{"compound": "triclinic C6H4CuN5", "space_group": "No. 2", "method": "r²SCAN+rVV10", "CBM effective mass [m₀]": 7.90}
{"compound": "AgPdSe4", "space_group": "P2/m", "method": "r²SCAN", "mean Bader effective charge QB of Ag [e]": 0.39, "mean Bader effective charge QB of Pd [e]": 0.28, "mean Bader effective charge QB of Se [e]": -0.17}
{"compound": "Ta2IrPd6", "space_group": "C2/m", "method": "r²SCAN", "mean Bader basin volume V_Bader of Ta [Å^3]": 12.8, "mean Bader basin volume V_Bader of Ir [Å^3]": 17.4, "mean Bader basin volume V_Bader of Pd [Å^3]": 15.7}
{"compound": "triclinic C3H12CuN2O9S", "space_group": "No. 2", "method": "r²SCAN+rVV10", "hole effective mass along the c axis [m₀]": 9.0}
{"compound": "trigonal iron platinum protactinium oxide FePtPaO6", "space_group": "No. 163", "method": "r²SCAN+U shifted to the HSE06 gap", "direct absorption onset at α = 1 μm⁻¹ [eV]": 2.95, "theoretical absorption threshold measured from the band-gap energy [eV]": 0.12, "direct absorption onset at α = 10 μm⁻¹ [eV]": 3.25, "absorption coefficient at 589 nm from direct transitions [per μm]": 0.00, "theoretical maximum power conversion efficiency of a 0.5 μm thick solar cell from direct absorption [%]": 5.5}
{"compound": "tetragonal Ca-Sc-Bi compound CaScBi", "space_group": "No. 139", "method": "r²SCAN+rVV10", "resistivity–mean free path product along the worst axis [×10⁻¹⁶ Ω m²]": 116, "spin polarisation of the current [%]": 46}
{"compound": "HoB6O9(OH)3", "space_group": "R3c", "method": "r²SCAN", "ΔHf [eV atom⁻¹]": -2.49}
{"compound": "monoclinic lithium gallium chromium oxide LiGaCrO4", "space_group": "No. 15", "method": "r²SCAN+U", "density of states effective mass for electrons [m₀]": 2.9, "effective density of states for electrons at room temperature [per cm³]": 1.2e+20, "energy difference from the first conduction band to the next with the same spin [eV]": 0.00, "energy separation to the opposite-spin conduction band minimum [eV]": 1.63, "hole effective mass [m₀]": 3.3, "hole density-of-states effective mass [m₀]": 7.2}